Simulation summary

* NbSi2 (P6222), interstitial Ag: r2SCAN Ag Bader charge -1.56 e, magnetic moment on the Ag atom 0 μB, relaxation volume 25.6 Å³, d_min(Ag-Si) 2.26 Å, d_min(Ag-Nb) 2.74 Å